Computed values

Compound & Symmetry & System & Functional & Remark & Result \\
\hline
β-Ga2O3 & C2/m & Ca substituting for Ga (4-fold site), 1 in 12 & MS1 & - & net spin moment of the cell 1 μB; largest spin moment on one atom 0.206 μB \\
InAl3P2Sb2 & P3m1 & neutral vacancy on the aluminum sublattice (next to 4 Sb), 32-atom cell, from the pure elements & PBEsol & doubtful & defect formation energy 1.77 eV \\
RuCo6 (10-11) surface & R-3 & 8.3 Å film & GAM & - & density of states within about 0.2 eV of the Fermi level 1.164 states/eV per atom; spin polarisation near the Fermi level -74.15 %; largest spin moment on one atom 2.036 μB \\
Ca2NH (11-20) surface & R-3m & 3.5 Å film & PBEsol & - & ionization energy 2.64 eV \\